the (314̄3) twin boundary in WC-type MoP was studied in r2SCAN, where its shortest Mo-Mo distance equals 2.84 Å, its shortest Mo···P contact equals 2.35 Å and its shortest P-P distance equals 2.20 Å. Mo [Im-3m] (in shear on (123) along [-1-11], other stresses relaxed) was studied in r2SCAN, where its minimum Mo–Mo distance at maximum stress among atoms that are neighbors in the unstrained crystal equals 2.62 Å and its largest separation of initially neighboring molybdenum atoms at the highest stress reached equals 3.41 Å. Within r2SCAN, the (321) twin boundary in C11b MoSi2 is found to have a minimum Mo-Mo distance of 3.10 Å, a nearest-neighbour Mo–Si spacing (minimum) of 2.39 Å and a minimum Si-Si distance of 2.35 Å.